Calculated properties

When the CuMnVO4 (010) surface (Pnma) is calculated with r2SCAN+U+rVV10, the surface energy is 0.66 J/m^2.
When SrYSnSb3 (Pm) is calculated with r2SCAN, the formation enthalpy is -0.83 eV per atom.